Computed values

compound; case; theory; remark; result
amorphous multicomponent oxide with In, Ga and Zn cations in a mole ratio of 2:1:2; "O atom (bonded to 2 In, 1 Ga and 1 Zn; 2.53 Å from the defect) at an O vacancy holding one H (charge +1; as H on metal; the missing O was bonded to 1 In and 2 Ga; nearest metals Ga at 2.1 Å, Ga at 2.4 Å, In at 2.7 Å, Zn at 3.2 Å and Zn at 3.2 Å)"; LAK on r2SCAN geometries; "such values missed their lab check; a learned potential made the glass"; ¹⁷O C_Q -2.87 MHz
a-InGaZnO4; "O atom (bonded to 1 In, 1 Ga and 1 Zn; 2.42 Å from the defect) at interstitial H (charge +1; as a hydroxyl; nearest metals Ga at 2.6 Å, In at 2.6 Å, Zn at 2.6 Å, Zn at 2.9 Å and Ga at 3.2 Å)"; r²SCAN; "such values missed their lab check; a learned potential made the glass; includes a lasting rearrangement of the glass"; "¹⁷O C_Q 5.41 MHz; asymmetry parameter of the nuclear quadrupole interaction 0.28"
amorphous multicomponent oxide with In, Ga and Zn cations in a mole ratio of 2:1:1; "O atom (bonded to 2 In and 1 Ga; 3.96 Å from the defect) at an O vacancy holding one H (charge +1; as H on metal; the missing O was bonded to 2 In and 1 Ga; nearest metals In at 2.1 Å, In at 2.4 Å, Zn at 2.6 Å, Ga at 2.7 Å and Zn at 3.1 Å)"; HSE06 on r2SCAN geometries; "such values missed their lab check; a learned potential made the glass"; ¹⁷O C_Q 5.32 MHz
a-Ga2O3; O atom (bonded to 3 Ga at 1.81 to 1.92 Å), defect-free, melt-quenched sample 4; LAK on r2SCAN geometries; "such values missed their lab check; a learned potential made the glass"; ¹⁷O C_Q 5.59 MHz
amorphous multicomponent oxide with In, Ga and Zn cations in a mole ratio of 5:1:3; O atom (bonded to 2 In and 2 Zn at 2.02 to 2.21 Å), defect-free, melt-quenched sample 3; LAK on r2SCAN geometries; "such values missed their lab check; a learned potential made the glass; the sign means little, as η is near 1"; ¹⁷O C_Q -2.13 MHz
amorphous multicomponent oxide with In, Ga and Zn cations in a mole ratio of 3:1:2; O atom (bonded to 2 In and 1 Zn at 1.94 to 2.13 Å), defect-free, melt-quenched sample 7; r2SCAN with semicore states; "such values missed their lab check; a learned potential made the glass"; ¹⁷O C_Q -2.23 MHz
amorphous multicomponent oxide with In, Ga and Zn cations in a mole ratio of 2:2:1; "O atom (bonded to 1 In, 1 Ga and 1 Zn; 3.87 Å from the defect) at interstitial H (charge +1; as a hydroxyl; nearest metals Zn at 2.4 Å, Zn at 2.4 Å, In at 2.7 Å, In at 3.4 Å and Ga at 3.5 Å)"; LAK on r2SCAN geometries; "such values missed their lab check; a learned potential made the glass"; ¹⁷O C_Q 5.34 MHz
amorphous gallium zinc oxide with an atomic Ga:Zn ratio of 1:2; "O atom (bonded to 1 Ga and 2 Zn; 2.59 Å from the defect) at an O vacancy (charge +2; the missing O was bonded to 1 Ga and 2 Zn; nearest metals Zn at 2.1 Å, Ga at 2.5 Å, Zn at 2.5 Å, Ga at 2.6 Å and Ga at 3.7 Å)"; r²SCAN; "such values missed their lab check; a learned potential made the glass"; "¹⁷O C_Q 4.33 MHz; asymmetry parameter of the nuclear quadrupole interaction 0.77"
amorphous In-Ga-Zn oxide (In:Ga:Zn = 10:1:1); "O atom (bonded to 4 In; 3.05 Å from the defect) at an O vacancy (charge +2; the missing O was bonded to 3 In; nearest metals In at 2.3 Å, In at 2.3 Å, In at 2.5 Å, In at 3.1 Å and In at 3.2 Å)"; HSE06 on r2SCAN geometries; "such values missed their lab check; a learned potential made the glass"; ¹⁷O C_Q 3.49 MHz